DFT (r2SCAN) predicts that tetragonal KCo$_{2}$P$_{2}$ (#139) (wavelength: 633, thickness: 10) has a least plasma energy over polarisations of 1.01 eV, a reflectance at 633 nm of 48 %, a plasmonic quality −ε1/ε2 at 633 nm of 0.00, a lightness L* of 74, a redness a* of -3 and a yellowness b* of 17.
DFT (r2SCAN) gives MgOsSi (P4/nmm) (wavelength: 633, thickness: 10) a least plasma energy over polarisations of 1.35 eV, a reflectance at 633 nm of 57 %, a plasmonic quality −ε1/ε2 at 633 nm of 0.19, a lightness L* of 76, a redness a* of 4 and a yellowness b* of 11.